Calculated properties

r²SCAN+U+rVV10 run on CuSi2O5 (space group Pnma) finished: shear modulus = 43 GPa, tensile modulus = 107 GPa
DFT-r2SCAN run on Hf4Ta2C5 (space group C2/m) finished: shear modulus = 169 GPa, tensile modulus = 409 GPa
r²SCAN+rVV10 run on wurtzite MgTe (space group P6₃mc) finished: shear modulus = 13 GPa, tensile modulus = 34 GPa
r²SCAN+rVV10 run on Th4AgHg (space group I422) finished: shear modulus = 26 GPa, tensile modulus = 69 GPa
DFT-r2SCAN run on CaReO₄ (space group P2₁/c) finished: shear modulus = 43 GPa, tensile modulus = 111 GPa
DFT-r2SCAN run on Y10Pt5Sb (space group P4/nbm) finished: shear modulus = 17 GPa, tensile modulus = 47 GPa
DFT-r2SCAN run on Mg₆VMn₃Fe₅H₃₀ (space group P1) finished: shear modulus = 59 GPa, tensile modulus = 142 GPa
DFT-r2SCAN run on Lu₂RuAl (space group Amm2) finished: shear modulus = 32 GPa, tensile modulus = 85 GPa
DFT-r2SCAN run on Na₄InO (space group F-43m) finished: shear modulus = 9 GPa, tensile modulus = 25 GPa
DFT-r2SCAN run on KAcN₂H₂ (space group R-3m) finished: shear modulus = 29 GPa, tensile modulus = 72 GPa
r²SCAN+rVV10 run on Mg₃Zn₁₁O₁₄ (space group P3) finished: shear modulus = 42 GPa, tensile modulus = 115 GPa
DFT-r2SCAN run on U2Zr6P9 (space group P-31m) finished: shear modulus = 59 GPa, tensile modulus = 149 GPa
r²SCAN+rVV10 run on K₆FeSb₅S₁₂ (space group C2) finished: shear modulus = 9 GPa, tensile modulus = 23 GPa
DFT-r2SCAN run on Li₂Mg₃W₅N₁₀ (space group R3m) finished: shear modulus = 130 GPa, tensile modulus = 328 GPa
DFT-r2SCAN run on Lu₈Si₄O₁₉(O₂) (space group P1) finished: shear modulus = 61 GPa, tensile modulus = 154 GPa
DFT-r2SCAN run on Mg₃Hg₂Be₅F₂₀ (space group I4₁/a) finished: shear modulus = 28 GPa, tensile modulus = 76 GPa
DFT-r2SCAN run on Ni2Cu5Sn6Bi2 (space group P-3m1) finished: shear modulus = 34 GPa, tensile modulus = 90 GPa
r²SCAN+rVV10 run on ordered ScSb₀.₂₅As₀.₇₅ (space group Pm-3m) finished: shear modulus = 56 GPa, tensile modulus = 137 GPa
DFT-r2SCAN run on ordered TiGe₀.₅Si₁.₅ (space group C222₁) finished: shear modulus = 115 GPa, tensile modulus = 271 GPa
DFT-r2SCAN run on GaAlO2 (space group R-3m) finished: shear modulus = 133 GPa, tensile modulus = 320 GPa
DFT-r2SCAN run on NaLiGeWN₄ (space group I-4) finished: shear modulus = 47 GPa, tensile modulus = 124 GPa
r²SCAN+rVV10 run on Ni₂SnSb (space group Pmmn) finished: shear modulus = 62 GPa, tensile modulus = 161 GPa
DFT-r2SCAN run on Ra₂OsO₆ (space group Pnnm) finished: shear modulus = 34 GPa, tensile modulus = 89 GPa
r²SCAN+U run on Rh₂Mo₃O₁₂ (space group Pbcn) finished: shear modulus = 31 GPa, tensile modulus = 74 GPa